Computed values

## Ag2CdO4 in I41/amd
HSE06, on the structure from r2SCANh, of the electrons alone, at long wavelengths results
HSE06 refractive index: 2.382
birefringence Δn calculated with HSE06: 0.780

## Ni2V2O7 in P21/c
r2SCAN meta-GGA results
bulk modulus: 120 GPa

## MgNiIn4 in I4/mcm
r2SCAN+rVV10 results
bandwidth of hyperbolic dispersion: 0.00 eV
CIE 1976 a,b chroma: 1
CIELAB lightness: 87
CIE a*: 0.00
b* color value (+ yellow, − blue): -1
smallest eigenvalue of the plasma frequency tensor: 4.39 eV

## LaSeF in P63/mmc
AMSET (on r2SCAN's bands) results
photodiode electron mobility μn: 30.0 cm2/V·s
photodiode hole mobility μh: 14.7 cm2/V·s